r2SCAN run on Ir6CrW in No. 187 finished: total magnetic moment per atom = 0.2 Bohr magnetons per atom